First-principles data

Compound  Space group  System  Method  Remark  Surface energy per unit area [J m-2]
(110) TaCrC2 surface  P4/mmm  4.3 Å thick film  HISS  doubtful: it includes the strain energy of another functional's geometry  2.21
(010) MoW2Ta surface  Imm2  9.0 Å thick film  optB86b-vdW  doubtful: it includes the strain energy of another functional's geometry  3.34
ZrBi  P213  (001) surface, 11.5 Å film  DFT (LDA)  doubtful: it includes the strain energy of another functional's geometry  1.18
(100) NiCuLaGe2 surface  P4/nmm  6.3 Å thick film  DFT-PBEsol  -  1.46
CoPt2  I4/mmm  (100) surface, 5.4 Å film  DFT-PBEsol  -  2.26
(010) HgCd2S3 surface  Cmc2_1  3.6 Å thick film  TM  doubtful: it includes the strain energy of another functional's geometry  0.32
(100) PtPdCaGe2 surface  P4/nmm  4.3 Å thick film  DFT (LDA)  doubtful: it includes the strain energy of another functional's geometry  1.23
(100) GaBa surface  I4/mmm  11.0 Å thick film  DFT-PBEsol  -  0.69
(001) Ag2Au5 surface  C2/c  11.2 Å thick film  EAM (force field)  -  1.17
CdPo  F-43m  (110) surface, 11.8 Å film  r²SCAN+D3(BJ)  doubtful: it includes the strain energy of another functional's geometry  0.31
Ca4Sn2N  I41/amd  (001) surface, 21.5 Å film  DFT-r2SCAN  -  0.53
(100) MoTa3 surface  I4/mmm  6.9 Å thick film  EAM (force field)  -  2.09
MgLaZn2In  I-4m2  (100) surface, 6.6 Å film  DFT-PBEsol  -  1.14
(001) NiIrSi surface  P4/nmm  11.9 Å thick film  r²SCAN+rVV10  doubtful: it includes the strain energy of another functional's geometry  2.67
(110) Mo4W2Nb surface  Fmmm  5.1 Å thick film  DFT (LDA)  doubtful: it includes the strain energy of another functional's geometry  3.56
(10-10) AlPd4YMg2 surface  R-3m  3.9 Å thick film  DFT-r2SCAN  -  1.33
(001) Pd4CaP2 surface  P4_2/mnm  9.2 Å thick film  r²SCAN-L  doubtful: it includes the strain energy of another functional's geometry  1.18
(010) Al4CuPdCa2 surface  Amm2  4.2 Å thick film  HISS  doubtful: it includes the strain energy of another functional's geometry  1.16
(111) Pd2P surface  Fm-3m  16.3 Å thick film  DFT-PBEsol  -  0.89
(101) RhRu4Ti5 surface  P4/mmm  12.0 Å thick film  DFT-PBEsol  -  3.04
(001) AlTi2O5 surface  Cmcm  4.8 Å thick film  DFT-r2SCAN  -  1.62
(11-20) VKSe2 surface  P6_3/mmc  6.9 Å thick film  DFT-PBEsol  doubtful: the cells may differ in a second way, such as a distortion that only some of them made, so their differences needn't come from the stated change  0.48
(110) Pt3Fe2Mo surface  P4/mmm  7.6 Å thick film  MS-B86bl  doubtful: it includes the strain energy of another functional's geometry  2.51
(101) Pd4WV surface  P4/mmm  10.6 Å thick film  r²SCAN+rVV10  doubtful: it includes the strain energy of another functional's geometry  2.50
MnIr2Al4  R-3m  (0001) surface, 20.1 Å film  rev-vdW-DF2  doubtful: it includes the strain energy of another functional's geometry  1.81
SrGaN  P4/nmm  (110) surface, 10.7 Å film  vdW-DF2  doubtful: it includes the strain energy of another functional's geometry  0.44
(100) YGeS surface  P4/nmm  11.2 Å thick film  DFT-HSE06  doubtful: it includes the strain energy of another functional's geometry  1.13
(11-20) RhNaRb2Br6 surface  P-3m1  11.0 Å thick film  mBEEF  doubtful: it includes the strain energy of another functional's geometry  0.17
(010) TiZr2N surface  Immm  4.1 Å thick film  r²SCAN+SOC  -  1.86
(10-10) RuTi5 surface  P6_3/mmc  14.1 Å thick film  r²SCAN-L  doubtful: it includes the strain energy of another functional's geometry  1.68
(110) Pt8Ru surface  I4/mmm  17.6 Å thick film  PET-OMAD-S (machine-learned potential)  -  1.97
Hf4SiP  P4/mcc  (101) surface, 4.0 Å film  r²SCAN+SOC  doubtful: it includes the strain energy of another functional's geometry  2.13